Computed values

At the PBEsol+DMFT level, Mg substituting for Zn in CrRu2Zn (P4/mmm) (25% Mg) shows a largest persistent d-electron local moment in the paramagnet of 0.508 Bohr magnetons and a largest instantaneous d-shell magnetic moment of 2.037 Bohr magnetons.
According to PBEsol+DMFT, SrLaCoH6 (F-43m, no. 216) has a largest persistent d-electron local moment in the paramagnet of 0.567 Bohr magnetons and a largest instantaneous d-shell magnetic moment of 1.365 Bohr magnetons.